According to HSE06 on r2SCAN geometries, an O atom (of a hydroxyl; neighbours In at 2.24 Å (which has 6 O), In at 2.28 Å (6 O), In at 2.36 Å (6 O); H at 0.974 Å; 0.97 Å from the defect) at interstitial H (charge +1; as a hydroxyl; nearest metals In at 2.5 Å, In at 2.6 Å, In at 2.7 Å, In at 2.9 Å and In at 3.1 Å) in amorphous 10:1:1 indium-gallium-zinc oxide (remark: such values missed their lab check; a learned potential made the glass; includes a lasting rearrangement of the glass) has a quadrupole coupling C_Q of ¹⁷O of -5.77 MHz and a field-gradient asymmetry η of 0.61.
At the rev-vdW-DF2 level, atomic O on the ferromagnetic Ni(111) surface (O coverage 2.1 atoms/nm², lowest-energy site) shows a height of O above the clean surface's top atoms of 1.18 Å, a distance from O to the nearest Ni of 1.83 Å, a Bader charge of O of -0.81 e and a change in the slab's magnetic moment of -0.3 μB.
According to hybrid DFT (HSE06), an O vacancy with added H near the interface of amorphous SiO2 on amorphous InGaZnO4 (model 2) (0.5 Å into the amorphous InGaZnO4 from interface 2) (remark: one site in one model; the defect moves or rebonds away from this site; a lower structure may be missing; the passivant doesn't stay bonded at the defect; includes a wider rearrangement of the stack; not checked against measurements) has a binding energy (positive if bound) relative to a free H atom (Fermi level at the VBM of amorphous InGaZnO4) of 4.88 eV and a binding energy (positive if bound) relative to a free H atom (Fermi level at mid-gap of amorphous InGaZnO4) of 3.57 eV.
According to optB88-vdW//rev-vdW-DF2, formation of cyclo[C(CCH)CCHCHCHCH]* and H* from cyclo[C(CCH)CHCHCHCHCH]* on the Mo(110) facet (remark: not checked against measurements) has a reaction energy (each species adsorbed separately) of 0.18 eV.
At the rev-vdW-DF2 level, osmium atom replacing tungsten in a free-standing 2H-WS2 monolayer (remark: such values missed their lab check) shows a transition level above valence band (0/-1) of 2.01 eV, a transition level below conduction band (0/-1) of -0.14 eV and a transition level relative to the vacuum level (0/-1) of -3.92 eV.
At the HSE06-D3(BJ)//r2SCAN+rVV10 level, the reaction Hf* + THF(g) → Hf(THF)* at a top Hf atom (originally bonded to 6 F) on (100)-oriented HfF4 surface (in-plane supercell area: 1.52 nm2) (remark: not checked against measurements) shows a reaction energy of the ligand's uptake of -1.60 eV.
According to harmonic transition-state theory on optB88-vdW//rev-vdW-DF2, the reaction Al(CH3CH(CH2)CH3)2(iPr-amd)* → Al(CH3CH(CH2)CH3)2* + iPr-amd* on Al/Co-terminated CoAl(110) (iPr-amd: N,N'-diisopropylacetamidinate) (remark: the same calculation in rev-vdW-DF2 missed its lab check on barriers) has a log10 of the forward rate constant in s⁻¹ (200 °C) of 9.0, a log10 of the forward rate constant in s⁻¹ (300 °C) of 9.8, a log10 of the forward rate constant in s⁻¹ (400 °C) of 10.3, a log10 of the backward rate constant in s⁻¹ (300 °C, per site at unit coverages) of 2.4 and a log10 of the reaction probability per collision from the gas (300 °C) of -0.1.
According to HISS, substitutional N on the O site in amorphous In-Ga-O (In:Ga = 1:1) (threefold O site in the pristine host with Ga at 1.83 Å and In at 2.09 and 2.10 Å, E_F = E_C, ½N2 and ½O2 as references) (remark: a learned potential made the glass; not checked against measurements, and a related check on crystals missed; one site in one model; includes a lasting rearrangement of the glass) has a formation energy (charge +1) of 7.46 eV.
According to transition-state theory on ωB97M-V//r2SCAN+rVV10, bis(tert-butylimido)bis(dimethylamido)molybdenum adsorbed on a full inhibitor layer of acetylacetone (enol) (bound by Hacac + OH* → C5H7O2* + H2O; 3.6 per nm²), less one molecule per cell, on a-Al2O3 with an OH site density of 7.2 sites/nm² (1.11 nm² supercell, gas pressure 10 Pa) (remark: not checked against measurements; crowded by its periodic images; one patch of a glass that a learned potential made; the slab has a lower form; with estimated vibrations) has a log10 of the equilibrium fractional coverage by the intact molecule, ignoring reactions (250 °C) of -4.7.
At the r2SCAN+rVV10 level, BCl3 adsorbed on bare NiSi(010), in the setting Pnma, whose b is the shortest axis (coverage 0.89 per nm², intact) (remark: the thin slab distorts; the surface is metastable, as it has a lower form; at best metastable, as a reacted form is lower in r2SCAN+rVV10) shows a shortest bond from adsorbate Cl to surface Ni of 2.40 Å, a shortest bond from adsorbate Cl to surface Si of 2.29 Å, a shortest bond from adsorbate B to surface Si of 2.08 Å and a largest change in B-Cl bond length on adsorption of 0.307 Å.
According to hybrid DFT (HSE06), an O vacancy with added N near the interface of amorphous Al2O3 on amorphous InGaZn4O7 (0.2 Å into the amorphous InGaZn4O7 from interface 2) (remark: one site in one model; the glass itself may hold the carrier; includes a wider rearrangement of the stack; this method missed its lab check) has a transition level above valence band of amorphous InGaZn4O7 (+3/-1) of 1.87 eV.
According to DFT (r2SCAN), an O atom (bonded to 2 In and 1 Ga; to 2 In, 1 Ga and 1 Zn without the defect; 2.85 Å from the defect) at interstitial H (charge +1; as a hydroxyl; nearest metals Zn at 2.4 Å, Zn at 2.5 Å, Ga at 2.6 Å, Zn at 2.7 Å and In at 2.7 Å) in amorphous 1:3:2 indium-gallium-zinc oxide (remark: such values missed their lab check; a learned potential made the glass) has a quadrupole coupling C_Q of ¹⁷O of 3.80 MHz and a field-gradient asymmetry η of 0.49.